DFT results

Task: estimate the LDA result for monoclinic SnCo3V3GeSi2 [Pm] (at the lattice parameters of Mo3Co3SnGeSi2).
Answer: net moment 0.00 μB/atom

Q: What does PBE give for rhombohedral LiAgCl2 [R-3m]?
A: The calculated smallest direct gap is 2.889 eV.